Simulation summary

Q: What does DFT (PBEsol) give for Ru diffusing interstitially in tetragonal HfSiO4 (hafnium silicate) [I4_1/amd, tetragonal] (path: the lowest for long-range travel along one line, charge +2) (remark: a change of spin could lower the barrier; the supercell may bias an open shell's anisotropy; not checked against measurements)?
A: The biaxial strain sensitivity of the activation energy for migration, (001) plane, tension positive is -239 meV/% and the strain sensitivity of the diffusion (migration) barrier, ∂Em/∂ε, uniaxial stress along [100], tension positive is -113 meV/%.